First-principles data

| Formula | Symmetry | System | Theory | Remark | Magnetization M [μ_B/atom] |
|---|---|---|---|---|---|
| Mn2GeBr6 | C2/m, No. 12 | sheet, number of layers: 2 | DFT-HSE06 | - | 1.11 |
| Fe4Pt4Ni5 intermetallic | I4/m, No. 87 | - | SOGGA | - | 1.28 |
| Ni4Cu intermetallic | I4/m, No. 87 | (110) slab, 3.9 Å thick film | DFT-r2SCAN | - | 0.63 |
| cesium rhodium oxide Cs4RhO4 | C2/m, No. 12 | - | DFT-HSE06 | - | 0.33 |
| MnFe3CoPd2Ni | C2/m, No. 12 | - | DFT-r2SCAN | - | 1.95 |
| CuGeO3 (copper germanate) | P21/c, No. 14 | - | DFT-PBEsol | doubtful: two programs disagree under PBEsol | 0.20 |
| MoFePtNi | - | (100) film, about 7 Å thick, with Cr for the outermost Fe | optPBE-vdW | - | 0.54 |
| sodium iridium oxide Na2IrO4 | C2/m, No. 12 | - | vdW-DF-cx | - | 0.14 |
| cobalt silicide Co5Si | P4/mmm, No. 123 | - | rVV10 | - | 1.02 |
| Fe3Ir8 intermetallic | - | (100) film, approximately 8 Å thick, {510} in cubic notation | DFT-HSE06 | - | 1.11 |
| FeCoNi intermetallic | P4/mmm, No. 123 | (110) slab, 6.9 Å thick film | DFT-r2SCAN | - | 1.84 |
| LaCrCl5F | I4mm | - | PBEsol+U | - | 0.38 |
| M-type terbium tantalate | - | - | HISS | - | 1.00 |
| MoCo4 intermetallic | C2/m, No. 12 | - | DFT-r2SCAN | - | 1.11 |
| CoPtZn2 intermetallic | Fm-3m, No. 225 | (110) slab, 8.3 Å thick film | DFT-PBEsol | - | 0.28 |
| Co3PtNi2 intermetallic | P3m1, No. 156 | - | DFT-HSE06 | - | 1.30 |